Calculations on the reaction Ru(tmm)(CO)3 → Ru(tmm)(CO)2* + CO* (Ru(tmm)(CO)3 = tricarbonyl(trimethylenemethane)ruthenium) at a full inhibitor layer of aniline (bound by aniline → aniline*; 1.8 per nm²) on bare Pt(111) (1.67 nm² cell) with optB88-vdW//r²SCAN+rVV10 (remark: not checked against measurements; the inhibitors move aside, over an unknown barrier) yield a reaction energy from the separated reactants to the adsorbed products of -2.21 eV.